Calculated properties

1. VNbCP [P-6m2]: GGA-PBE (remark: doubtful: it includes the strain energy of another functional's geometry) energy of formation -0.76 eV/atom